When the bound vacancy–phosphorus pair in Cu in Fm-3m is calculated with RPBE on rescaled r2SCAN geometries (remark: not checked against measurements), the log₁₀(N_vac/N_host) for a trapped P fraction of 0.5 at T = 100 °C is -38.0, the log₁₀(N_vac/N_host) for a trapped P fraction of 0.5 at T = 400 °C is -21.0 and the log₁₀(N_vac/N_host) for a trapped P fraction of 0.5 at T = 800 °C is -13.0.
When the V_Al–P complex in AlTi in P4/mmm is calculated with RPBE on rescaled r2SCAN geometries (remark: not checked against measurements; run without spin, though r2SCAN would give the crystal moments), the log₁₀(N_vac/N_host) for a trapped P fraction of 0.5 at T = 100 °C is -54.7, the log₁₀(N_vac/N_host) for a trapped P fraction of 0.5 at T = 400 °C is -31.0 and the log₁₀(N_vac/N_host) for a trapped P fraction of 0.5 at T = 800 °C is -20.0.
We ran PBEsol on rescaled r2SCAN geometries on the bound vacancy–phosphorus pair in Ru in P6_3/mmc (remark: not checked against measurements; the small cell strains the interstitial, raising its energy) and found that its log₁₀(N_vac/N_host) for a trapped P fraction of 0.5 at T = 100 °C is -88.4, its log₁₀(N_vac/N_host) for a trapped P fraction of 0.5 at T = 400 °C is -49.8 and its log₁₀(N_vac/N_host) for a trapped P fraction of 0.5 at T = 800 °C is -31.9.
We ran DFT-r2SCAN on the bound vacancy–phosphorus pair in Rh in Fm-3m (remark: not checked against measurements; it has a very soft mode at the vacancy, so its vibrations are rough) and found that its log₁₀(N_vac/N_host) for a trapped P fraction of 0.5 at T = 100 °C is -41.7, its log₁₀(N_vac/N_host) for a trapped P fraction of 0.5 at T = 400 °C is -24.3 and its log₁₀(N_vac/N_host) for a trapped P fraction of 0.5 at T = 800 °C is -16.3.